Simulation summary

1. zinc-blende ZnS [F-43m], N on S's site, net spin 0 μB at charge +1 and 1 μB at charge 0: hybrid DFT (HSE06) (remark: it has rearranged away from the named sites; one vibration describes it poorly; from an extrapolated curve; such values missed their lab check) HR factor, q = +1, starting at the q = 0 geometry 22
2. zinc blende aluminum arsenide [F-43m, #216], point defect Hᵢ, overall spin moment 0 μB when the defect charge is +1, 1 μB when it is 0: hybrid DFT (HSE06) (remark: one charge is never the lowest (negative U); one vibration describes it poorly; from an extrapolated curve; such values missed their lab check) HR factor, q = 0, starting at the q = +1 geometry 28
3. diamond cubic Si [Fd-3m], Zn on Si's site next to interstitial O, net spin 1 μB at charge -1 and 0 μB at charge -2: HISS (remark: the pair isn't bound at some charges; one vibration describes it poorly; such values missed their lab check) HR factor, q = -1, starting at the q = -2 geometry 17, effective mode energy in charge state -1, one-dimensional -1/-2 configuration coordinate 22 meV, HR factor, q = -2, starting at the q = -1 geometry 14, effective mode energy in charge state -2, one-dimensional -1/-2 configuration coordinate 25 meV, full width at half maximum of the emission band at 0 K for hole capture at charge -2 0.15 eV
4. zinc blende gallium phosphide, point defect Gaᵢ, overall spin moment 0 μB when the defect charge is +1, 1 μB when it is 0: DD-r2SCAN (remark: one charge is never the lowest (negative U); one vibration describes it poorly; such values missed their lab check) HR factor, q = +1, starting at the q = 0 geometry 54, effective mode energy in charge state +1, one-dimensional +1/0 configuration coordinate 19 meV, effective mode energy in charge state 0, one-dimensional +1/0 configuration coordinate 12 meV, full width at half maximum of the emission band at 0 K for hole capture at charge 0 0.13 eV
5. zinc-blende GaAs [F-43m], B on Ga's site next to a vacancy of As, net spin 1 μB at charge 0 and 0 μB at charge -1, in a metastable form at charge 0: DD-r2SCAN (remark: the same atoms are lower as another defect; a lower electronic state was found; the pair isn't bound at some charges; one vibration describes it poorly; such values missed their lab check) HR factor, q = 0, starting at the q = -1 geometry 44, effective mode energy in charge state 0, one-dimensional 0/-1 configuration coordinate 9 meV, HR factor, q = -1, starting at the q = 0 geometry 36, effective mode energy in charge state -1, one-dimensional 0/-1 configuration coordinate 14 meV, full width at half maximum of the emission band at 0 K for hole capture at charge -1 0.12 eV
6. InGaZnO4 [P2/m], Si on Ga's site next to interstitial F, with its cations ordered, net spin 1 μB at charge +1 and 0 μB at charge 0, in a metastable form at charge 0: HISS (remark: the same atoms are lower as another defect; one vibration describes it poorly; such values missed their lab check) HR factor, q = +1, starting at the q = 0 geometry 66, effective mode energy in charge state +1, one-dimensional +1/0 configuration coordinate 20 meV, HR factor, q = 0, starting at the q = +1 geometry 58, effective mode energy in charge state 0, one-dimensional +1/0 configuration coordinate 34 meV, emission FWHM at 0 K for electron capture in charge state +1 0.41 eV
7. α-quartz silica, Ge_Si–V_O pair, overall spin moment 0 μB when the defect charge is +2, 1 μB when it is +1: HISS (remark: one charge is never the lowest (negative U); an unsure charge correction; one vibration describes it poorly; such values missed their lab check) HR factor, q = +2, starting at the q = +1 geometry 100, effective mode energy in charge state +2, one-dimensional +2/+1 configuration coordinate 20 meV, HR factor, q = +1, starting at the q = +2 geometry 100, effective mode energy in charge state +1, one-dimensional +2/+1 configuration coordinate 31 meV
8. m-hafnia, Si_Hf–Si_Hf pair, overall spin moment 0 μB when the defect charge is 0, 1 μB when it is -1: DD-r2SCAN (remark: one charge is never the lowest (negative U); one vibration describes it poorly; from an extrapolated curve; such values missed their lab check) HR factor, q = -1, starting at the q = 0 geometry 87
9. sinoite (disilicon dinitride oxide), point defect F_O, overall spin moment 0 μB when the defect charge is +1, 1 μB when it is 0: hybrid DFT (HSE06) (remark: one charge is never the lowest (negative U); one vibration describes it poorly; such values missed their lab check) HR factor, q = +1, starting at the q = 0 geometry 48, effective mode energy in charge state +1, one-dimensional +1/0 configuration coordinate 52 meV, effective mode energy in charge state 0, one-dimensional +1/0 configuration coordinate 39 meV, full width at half maximum of the emission band at 0 K for hole capture at charge 0 0.62 eV
10. monoclinic gallium(III) oxide, C_O–V_O pair, on O bonded to 3 Ga at 1.91 Å on average and O bonded to 4 Ga at 2.01 Å on average, magnetization 0 μB per cell at charge 0 and 1 μB per cell at charge -1: HISS (remark: one charge is never the lowest (negative U); one vibration describes it poorly; such values missed their lab check) HR factor, q = 0, starting at the q = -1 geometry 99, effective mode energy in charge state 0, one-dimensional 0/-1 configuration coordinate 16 meV, effective mode energy in charge state -1, one-dimensional 0/-1 configuration coordinate 24 meV
11. theta-aluminum oxide [C2/m, #12], point defect N_O, O site type: 3 × Al at mean 1.83 Å, spin polarization 0 μB at q = +3 and 1 μB at q = +2: DD-r2SCAN (remark: it has rearranged away from the named sites; the same atoms are lower as another defect; a lower electronic state was found; one vibration describes it poorly; such values missed their lab check) HR factor, q = +3, starting at the q = +2 geometry 27, effective mode energy in charge state +3, one-dimensional +3/+2 configuration coordinate 78 meV, HR factor, q = +2, starting at the q = +3 geometry 93, effective mode energy in charge state +2, one-dimensional +3/+2 configuration coordinate 60 meV
12. zircon (ZrSiO₄), point defect N_O, overall spin moment 0 μB when the defect charge is +1, 1 μB when it is 0: hybrid DFT (HSE06) (remark: one charge is never the lowest (negative U); the same atoms are lower as another defect; a lower electronic state was found; one vibration describes it poorly; such values missed their lab check) HR factor, q = +1, starting at the q = 0 geometry 26, effective mode energy in charge state +1, one-dimensional +1/0 configuration coordinate 79 meV, HR factor, q = 0, starting at the q = +1 geometry 120, effective mode energy in charge state 0, one-dimensional +1/0 configuration coordinate 38 meV
13. 4H-silicon carbide, N_C–O_C pair, one C(h) and one C(k) site, total magnetic moment 1 μB in charge state 0 and 0 μB in charge state -1, metastable configuration for charge 0: HISS (remark: one charge is never the lowest (negative U); it has rearranged away from the named sites; one vibration describes it poorly; from an extrapolated curve; such values missed their lab check) HR factor, q = -1, starting at the q = 0 geometry 30
14. beta-silicon nitride [P6₃/m, #176], B_Si–C_Si pair, overall spin moment 1 μB when the defect charge is -2, 0 μB when it is -3: DFT (r2SCAN) (remark: the pair isn't bound at some charges; one vibration describes it poorly; such values missed their lab check) HR factor, q = -2, starting at the q = -3 geometry 31, effective mode energy in charge state -2, one-dimensional -2/-3 configuration coordinate 79 meV, HR factor, q = -3, starting at the q = -2 geometry 19, effective mode energy in charge state -3, one-dimensional -2/-3 configuration coordinate 90 meV, full width at half maximum of the emission band at 0 K for hole capture at charge -3 0.61 eV
15. ordered Hf₀.₅Zr₀.₅O₂ [Pc, #7], V_O–V_Zr pair, O site, CN = 2 Hf + 1 Zr, ⟨d⟩ = 2.11 Å, M = 0 μB (q = +2) and 1 μB (q = +1), metastable geometry for q = +2: DFT (r2SCAN) (remark: a lower electronic state was found; one charge would lose its carrier to a band; one vibration describes it poorly; from an extrapolated curve; such values missed their lab check) HR factor, q = +2, starting at the q = +1 geometry 16
16. hexagonal germania, point defect V_O, overall spin moment 0 μB when the defect charge is +2, 1 μB when it is +1: HISS (remark: one charge is never the lowest (negative U); one vibration describes it poorly; an unsure charge correction; from an extrapolated curve; such values missed their lab check) HR factor, q = +1, starting at the q = +2 geometry 210
17. wurtzite zinc oxide, point defect Bi_Zn, overall spin moment 0 μB when the defect charge is +3, 1 μB when it is +2: HISS (remark: one vibration describes it poorly; such values missed their lab check) HR factor, q = +3, starting at the q = +2 geometry 39, effective mode energy in charge state +3, one-dimensional +3/+2 configuration coordinate 30 meV, HR factor, q = +2, starting at the q = +3 geometry 40, effective mode energy in charge state +2, one-dimensional +3/+2 configuration coordinate 30 meV, emission FWHM at 0 K for electron capture in charge state +3 0.39 eV
18. hexagonal lanthana [P-3m1, #164], point defect Co_La, total magnetic moment 3 μB for q = -1 and 2 μB for q = -2, metastable configuration at q = -2: HISS (remark: it has rearranged away from the named sites; one vibration describes it poorly; from an extrapolated curve; such values missed their lab check) HR factor, q = -2, starting at the q = -1 geometry 72
19. c-indium(III) oxide, Zn_In–V_In pair, In sites: CN = 6 to O, d_avg = 2.18 Å, and CN = 6 to O, d_avg = 2.19 Å, M = 0 μB (q = -2), 1 μB (q = -3), metastable at q = -2: hybrid DFT (HSE06) (remark: one charge is never the lowest (negative U); a lower electronic state was found; the pair isn't bound at some charges; one vibration describes it poorly; such values missed their lab check) HR factor, q = -2, starting at the q = -3 geometry 42, effective mode energy in charge state -2, one-dimensional -2/-3 configuration coordinate 58 meV, effective mode energy in charge state -3, one-dimensional -2/-3 configuration coordinate 31 meV
20. monoclinic zirconium dioxide [P2₁/c, #14], point defect Mg_Zr, overall spin moment 0 μB when the defect charge is 0, 1 μB when it is -1: hybrid DFT (HSE06) (remark: one charge is never the lowest (negative U); one vibration describes it poorly; from an extrapolated curve; such values missed their lab check) HR factor, q = 0, starting at the q = -1 geometry 31, HR factor, q = -1, starting at the q = 0 geometry 110
21. 2H-aluminum nitride, Si_Al–V_N pair, overall spin moment 0 μB when the defect charge is -2, 1 μB when it is -3: DD-r2SCAN (remark: one charge is never the lowest (negative U); one vibration describes it poorly; such values missed their lab check) HR factor, q = -2, starting at the q = -3 geometry 23, effective mode energy in charge state -2, one-dimensional -2/-3 configuration coordinate 42 meV, HR factor, q = -3, starting at the q = -2 geometry 31, effective mode energy in charge state -3, one-dimensional -2/-3 configuration coordinate 36 meV, full width at half maximum of the emission band at 0 K for hole capture at charge -3 0.40 eV